Formula; Method; Remark; Diffusion barrier of the F_RuV_Ru pair along [1-210] [eV]; Diffusion barrier of the F_RuV_Ru pair along [10-1-2] [eV]; Migration activation energy E_m of the F interstitial along [1-210] [eV]; Migration activation energy E_m of the F interstitial along [10-1-2] [eV]
F migration along the hcp Ru (10-11)[1-210] symmetric tilt GB; RPBE; the same calculation in r2SCAN missed its lab check; 2.36; 2.87; 0.42; 1.62